Calculated properties

| Crystal | Symmetry | Case | Method | Remark | Result |
|---|---|---|---|---|---|
| amorphous HfO2 with 6.7 OH per nm² | - | Hf atom (in C8H25HfN4; bonded to 4 N, and to 2 O of the surface) of reacted Hf(NMe2)4 (turned into C8H25HfN4 (with H from the slab, on Hf and O)), coverage 0.84 per nm² | HSE06 ΔSCF on r²SCAN+rVV10 geometries | its lab check passed, but had no case like this; one small patch, and a learned potential made the glass; other products may be lower; less sure for a transition metal in a compound | Hf 4f7/2 BE shift from the substrate signal 0.10 eV |
| amorphous In-Ga-Zn oxide (In:Ga:Zn = 4:1:1) | - | O atom (bonded to 3 In; 2.80 Å from the defect) at an O vacancy holding two H (charge +2; as one H on metal and a hydroxyl; the missing O was bonded to 4 In; nearest metals In at 2.1 Å, In at 2.2 Å, In at 2.3 Å, In at 2.7 Å and In at 3.6 Å) | r²SCAN | not checked against measurements; a learned potential made the glass; includes a lasting rearrangement of the glass; without the cell's charged background, about 0.2 eV higher per unit of positive charge; with the core hole its sign may differ | O 1s XPS binding energy shift (initial-state approximation) referenced to the mean of all O sites in the defect-free film -0.17 eV; initial-state O 1s core-level shift (CLS) from the same atom's binding energy in the pristine structure 0.04 eV |
| gas-phase reaction CH3C(O)OH + SiH(NH2)3 → H2 + Si(NH2)3(OC(O)(CH3)) | - | second reactant: a molecular model of a hydride on nitride; surface modeled: silicon nitride | ωB97M-V//ωB97X-D3(BJ) | not checked against measurements | ΔH_r(T = 298 K) -110.4 kJ mol⁻¹; Gibbs free energy of reaction at 100 °C and 1 bar -88.1 kJ mol⁻¹; Gibbs free energy of reaction at 200 °C and 1 bar -82.0 kJ mol⁻¹; Gibbs free energy of reaction at 300 °C and 1 bar -76.3 kJ mol⁻¹; Gibbs free energy of reaction at 400 °C and 1 bar -70.7 kJ mol⁻¹ |
| gas-phase silylation reaction Zn(CH3)2 + Si2H6 → Zn(SiH3)(CH3) + SiH3CH3 | - | - | r²SCAN-D4//ωB97X-D3(BJ) | not checked against measurements | ΔH_r(T = 298 K) -31.7 kJ mol⁻¹ |
| elementary step CHCCHC* → 2CHC* on the Ru(10-15) surface | - | - | RPBE//rev-vdW-DF2 | not checked against measurements | reaction energy for separately adsorbed reactants and products -0.98 eV |
| isolated neutral Br–Cs atom pair | - | lowest electronic state found, relative to the separated-atom limit | scalar-relativistic CCSD(T) | not checked against measurements | E_int at R = 0.7 Å 958.8 eV; E_int at R = 0.8 Å 584.4 eV; E_int at R = 0.9 Å 371.3 eV; E_int at R = 1 Å 247.0 eV; E_int at R = 1.1 Å 169.6 eV; E_int at R = 1.2 Å 118.3 eV |
| decomposition CH3CHO* → CH3CO* + H* over Ni-terminated δ-Ni2Si(100), indexed with b < a < c | - | - | harmonic transition-state theory on rev-vdW-DF2 | this method missed its lab check on barriers | log10(k_1/s⁻¹), forward step, T = 200 °C 11.8; log10(k_1/s⁻¹), forward step, T = 300 °C 11.9; log10(k_1/s⁻¹), forward step, T = 400 °C 11.9; lg(k_rev/s⁻¹) at 300 °C, site-normalised, unit coverages 9.3; log10 γ at 300 °C, γ = reaction probability per gas-surface collision 0.0 |
| zircon-type hafnium orthosilicate | - | Hf vacancy (VHf), net magnetization 1 μB (q = +1), 0 μB (q = 0) | DD-r²SCAN | such values missed their lab check | Franck–Condon relaxation energy in charge state +1 after a vertical transition from charge state 0 1.48 eV; HR factor, q = +1, starting at the q = 0 geometry 36; effective phonon frequency ħΩ for charge state +1 in the +1/0 configuration coordinate diagram 36 meV; Franck–Condon relaxation energy in charge state 0 after a vertical transition from charge state +1 1.63 eV; HR factor, q = 0, starting at the q = +1 geometry 34; effective phonon frequency ħΩ for charge state 0 in the +1/0 configuration coordinate diagram 44 meV |
| F at the coincidence boundary between Mo (110) and Ru (0001) | - | one solute atom per 1.05 nm², with Ru strained 3% and 0.9% to fit a 15:16 surface-cell match at 24.7° rotation | r²SCAN | not checked against measurements; an idealized interface, with no sites tried inside the Ru | solute segregation energy from a bulk Mo substitutional site to the Ru fracture surface (negative = favourable) -4.32 eV |
| polar orthorhombic (Pca21) ZrO2 with Pb on 6.25% of the cation sites and compensating vacancies on 3.12% of the O sites | - | stress-free, one quasi-random Zr30Pb2O62 cell, uniform polarization reversal with oxygen crossing the cation planes, through Pbcm | LDA | the same calculation in r2SCAN+rVV10 missed its lab check; real films switch at far lower fields | homogeneous-switching coercive field from the path's steepest slope, forward 13.5 MV/cm; intrinsic E_c from the steepest slope of the path (backward) 13.6 MV/cm |
| Si(100)-(2×1):Br with one Br on each dimer atom | - | etch step (*Si)2(*SiBr)SiBr + H(g) → Si-H-Si, with the radical bridging the two atoms whose bond has parted (H• breaking the Si-Si back bond), surface unit cell of 1.18 nm² | HSE06-D3(BJ)//r²SCAN+rVV10 | this method missed its lab check on barriers; semilocal DFT tends to lower or remove radicals' barriers; the saddle covers only a later part of the step; the saddle covers only part of the step | barrier height for the reverse reaction 0.28 eV |
| [Fe(H2O)6]²⁺(aq) + C6H5N3(aq) ⇌ [Fe(C6H5N3)(H2O)5]²⁺(aq) + H2O | - | ligand, in any protonation state: benzotriazole | ωB97M-V/C-PCM//B3LYP-D4 with no outer waters | the same calculation in ωB97M-V/SMD missed its lab check | log K for binding at 25 °C -0.2 |
| amorphous InGaZnO4 | - | O atom (neighbours Ga at 1.85 Å (which has 4 O), Zn at 1.97 Å (5 O), In at 2.12 Å (5 O)), defect-free, quenched sample 3, 1 eV broadening, energy scale calibrated to ZnO's measured peak | LAK with a full core hole on r²SCAN geometries | not checked against measurements; a learned potential made the glass | maximum cross-section σ_max of the 1st of 3 O K-edge absorption peaks 1.18 Mb; oxygen K-edge photoabsorption cross section at peak 2 of 3 0.61 Mb; O K-edge NEXAFS cross section at the 3rd of 3 maxima 0.47 Mb |
| a single Ru adatom on W(110) with Pt in a quarter of its top layer | - | - | RPBE | the same calculation in r2SCAN+rVV10 missed its lab check on metal adatoms; the added element's arrangement is assumed | adsorption energy relative to the free atom (negative = bound) -6.020 eV |
| initially bare TiN(100), after adsorbing 5.6 Cl per nm² | - | reaction Cl(g) → Cl(surface), 0.71 nm² cell | r²SCAN+rVV10 | not checked against measurements | cumulative average reaction energy up to this coverage, starting from zero -3.92 eV |
| adlayer of atomic N on Mo/N-terminated β-Mo2N(001) | - | 1.08 nm² surface supercell | RPBE//rev-vdW-DF2 | not checked against measurements; the surface itself rearranges; a forced packing, past saturation | adlayer formation energy per adsorbate at 17.6/nm², with gas-phase N2 as the reference state 0.25 eV |
| gas-phase reaction Li(OiPr) → LiH + Me2CO | - | - | transition-state theory on PBE0-D3(BJ)//ωB97M-V | not checked against measurements; the saddle lies below the separated products | log10 of the first-order rate coefficient at the high-pressure limit, in s⁻¹, at 200 °C -4.0; log10 of the first-order rate coefficient at the high-pressure limit, in s⁻¹, at 300 °C -0.3; log10 of the first-order rate coefficient at the high-pressure limit, in s⁻¹, at 400 °C 2.4 |
| amorphous SiO2 with 4.1 OH per nm² | - | reaction O-H* + HfCpCl3 → O-HfCl3* + CpH (HfCpCl3 = trichloro(cyclopentadienyl)hafnium) at a full inhibitor layer of acetic acid (bound by AcOH + OH* → C2H3O2* + H2O; 3.4 per nm²), 1.45 nm² cell, gas at 10 Pa | transition-state theory on HSE06-D3(BJ)//r²SCAN+rVV10 | not checked against measurements; one patch of a glass that a learned potential made; the slab has a lower form; with estimated vibrations | log10 of the rate constant from the adsorbed state in s⁻¹ at 250 °C -12.0 |
| transition state of the gas-phase protolysis MoOCl4 + HN(CH3)2 → MoO(N(CH3)2)Cl3 + HCl | - | singlet PES | ωB97X-D3(BJ) | - | interatomic distance R(H-Cl) of the incipient bond 1.46 Å; MBO of the forming H–Cl bond 0.66 |
| a-Al2O3 with a surface OH coverage of 7.2 per nm² | - | reaction OH* + BuPO3H2 → O2P(OH)Bu* + H2O (BuPO3H2 = butylphosphonic acid), 1.11 nm² surface unit cell | r²SCAN+rVV10 | not checked against measurements; one patch of a glass that a learned potential made; other bonds change too; the path is probably at a poor site; the slab has a lower form | ΔE, separated reactants → adsorbed products -1.63 eV; energy of the separated products relative to the separated reactants -0.49 eV; desorption energy of the gaseous by-product 1.14 eV |
| gaseous SiCl(OEt)⁻ | - | doublet, anion of: chloro(ethoxo)silicon | ωB97X-D3(BJ) | - | Si–Cl interatomic distance 2.274 Å; Si–O interatomic distance 1.714 Å; angle between the Si–Cl and Si–O bonds 98 deg |
| rocksalt MgO with 1 Mg replaced by Be in a supercell of 16 formula units | - | (111) film at -1% biaxial strain, space group Cm, pseudocubic axes a ≤ b ≤ c, single domain at 0 K and fixed strain | r²SCAN+rVV10 with PBEsol's Born charges and ε∞ | this method missed its lab check; r2SCAN+rVV10 misses the rise in permittivity seen in real (Be,Mg)O films | average static permittivity ⟨ε_s⟩ 9.57; out-of-plane static dielectric constant 10.1; ε_s along a 9.48; zero-frequency dielectric constant for E ∥ b 9.48; ε_c(0) 9.75 |
| reaction SiOI2(g) + e⁻ → SiOI(g) + I⁻(g) | - | - | r²SCAN-D4//ωB97X-D3(BJ) | not checked against measurements | 0 K thermochemical threshold energy -0.35 eV |
| ordered Hf0.5Zr0.5O2 | Pc | H–vacancy complex (H_i–V_Zr), ferroelectric orthorhombic phase with alternating (001) planes of Hf and Zr, q = -3 | r²SCAN | such values missed their lab check, which had only other elements | Zr 3d E_B(defective) − E_B(pristine) in the initial-state picture for an atom 3.3 Å from the defect centre -0.32 eV; Zr 3d E_B(defective) − E_B(pristine) in the initial-state picture for an atom 3.6 Å from the defect centre -0.71 eV |
| bare Cu(111) | - | reaction C2H3O2* + H2O → AcOH + OH* at a full inhibitor layer of acetic acid (bound by AcOH → C2H3O2* + ½ H2; 6.7 per nm²), 1.48 nm² cell, gas at 10 Pa | transition-state theory on rev-vdW-DF2//r²SCAN+rVV10 | r2SCAN+rVV10 missed its lab check on layers' densities and losses; includes a rearrangement of the surface; other bonds change too | Arrhenius activation energy at 250 °C, relative to the adsorbed state 0.36 eV; log10 of the rate constant from the adsorbed state in s⁻¹ at 250 °C 9.2 |
| diffusion of the N vacancy along the (10-13) twin boundary in WC-type TaN | - | - | r²SCAN | not checked against measurements | ΔE_seg (reference: same defect in bulk TaN, negative = segregation favored) -2.63 eV |
| amorphous InGaO_x (In/Ga = 1/5) | - | O atom (neighbours Ga at 1.88 Å (which has 4 O), Ga at 1.95 Å (4 O), In at 2.29 Å (7 O), In at 2.58 Å (5 O); 3.02 Å from the defect) at an O vacancy holding one H (charge 0; as H on metal; the missing O was bonded to 1 In and 2 Ga; nearest metals Ga at 1.9 Å, In at 2.1 Å, Ga at 2.1 Å, Ga at 3.1 Å and Ga at 3.6 Å) | r²SCAN | a learned potential made the glass; this form is never the stable one in HSE06 | atomic s spin population ρ_s in the PAW sphere 0.012 electrons; spin-up minus spin-down p occupancy of the atom's PAW sphere 0.086 electrons |
| a Ge dangling bond (backed by three Ge) near the interface of GeO2 on Ge(001) (model 2) | - | 0.0 Å into the Ge from interface 2 | TASK | one site in one model; shallow levels aren't counted | q for all E_F within the Ge band gap -1 e |
| bare RuAl(110) | - | surface Ru atom (bonded to 6 Al and 4 Ru, and to Cl and Al of the adsorbate; 0.1 Å above the adsorbate-free surface's top heavy atom; one of 2 alike) beside intact adsorbed AlCl3, coverage 1.00 per nm² | r²SCAN+rVV10 | at best metastable, as a reacted form is lower | smallest bond length d(Ru–Al) 2.57 Å; maximum Ru–Al bond length 2.68 Å; shortest Ru–Ru bond length 2.89 Å; longest Ru–Ru bond 3.12 Å; d(Ru–Cl_ads) 2.60 Å; d(Ru–Al_ads) 2.60 Å |
| a-Ta2O5 with a surface OH coverage of 4.7 per nm² | - | reaction [C2H3O2]* + MoCl5 → Cl* + [C2H3O2]MoCl4* at a full inhibitor layer of acetic acid (bound by AcOH + OH* → C2H3O2* + H2O; 3.9 per nm²), less one molecule per cell,, 1.27 nm² surface unit cell | HSE06-D3(BJ)//r²SCAN+rVV10 | not checked against measurements; in the adsorbed product the ligand only bridges to the surface; one patch of a glass that a learned potential made; other bonds change too; the slab has a lower form | ΔE, separated reactants → adsorbed products -1.58 eV |
| amorphous In2O3 | - | O atom (bonded to 4 In; 2.91 Å from the defect) at an O vacancy (charge 0; the missing O was bonded to 3 In; nearest metals In at 1.5 Å, In at 2.0 Å, In at 2.3 Å, In at 3.4 Å and In at 3.6 Å) | r²SCAN | not checked against measurements; a learned potential made the glass; it may ionize in a larger cell; with the core hole its sign may differ | O 1s XPS binding energy shift (initial-state approximation) referenced to the mean of all O sites in the defect-free film 0.10 eV; initial-state O 1s core-level shift (CLS) from the same atom's binding energy in the pristine structure 0.02 eV |
| isolated slab with 6 metal-atom layers built from bulk ferroelectric Pca21 ZrO2 in the (001) orientation | - | slab at -1.5% equibiaxial strain, polar axis along [001], coverage of 1 OH⁻ (positive face) and 1 H⁺ (negative face) per 26 Å² | r²SCAN+rVV10 | not checked against measurements; rough, as the bare film leaves this phase | ΔE per surface charge pair added by H2O uptake, vs. the bare slab (negative if favorable) -1.040 eV |